Calculated properties

- Ir (Fm-3m), cleavage through a sheet of S on Ir sites in the (111) plane, 3.91 S per nm² or 1 per 4 primitive cells of the plane, neutral cell, cut between atomic planes 2.22 Å apart: r²SCAN unrelaxed W_sep at large separation 4.084 J m⁻²